diamond cubic Si [Fd-3m], Ga on Si's site next to a vacancy of Si, charge 0, spin 1/2, about Cs symmetry, nucleus: Si with 4 Si at 2.36 Å, 3.83 Å from the atom with the most spin
functional: DD-PBE0 on HSE06 geometries
Voronoi spin population of the atom: 0.033 electrons

4H-silicon carbide [P6_3mc, no. 186], As(Si)-C(i) complex, 4H polytype, charge 0, spin 1/2, on the hexagonal site of Si, about Cs symmetry, nucleus: Si with 5 C at 1.85 to 2.16 Å, 2.16 Å from the atom with the most spin, mean of 2 alike
functional: HSE
Voronoi spin population of the atom: 0.035 electrons
l = 0 projected spin population in the atom's PAW sphere: 0.004 electrons
p contribution to the site's PAW-sphere spin magnetisation: 0.001 electrons
d contribution to the site's PAW-sphere spin magnetisation: 0.015 electrons